Calculated properties

formula, symmetry, system, method, result
TaGaOCl4, C2, "free-standing 2D crystal, 3-layer", rVV10, E_vac − E_VBM 7.2 eV
Rh2ZnIn5, P42/m, "(001) surface, 10.7 Å film", r2SCAN+rVV10, surface formation energy 1.5 J m-2
WAs2, C2/m, "tin on the tungsten site, 16.7% Sn substitution", r2SCAN, "unit-cell parameter a 9.320 Å; length of lattice vector b 3.492 Å; c 7.722 Å; doped-site bond distance d_avg, averaged over the 11 nearest neighbours 2.984 Å; change in average atomic volume 5.726 %"
RuPtZnAl, F-43m, "neutral Al-on-Ru antisite, 32-atom cell", r2SCAN+SOC, N(E) within ~0.4 eV of EF 0.237 states/eV per atom